* wurtzite beryllia (#186), oxygen vacancy, charge +2, atom: Be with 3 O at 1.54 to 1.55 Å, 2.1 Å from the defect: DFT (r2SCAN) Be Bader charge q (ground state) 1.70 e, Bader charge difference Δq of Be (defective minus pristine crystal) -0.02 e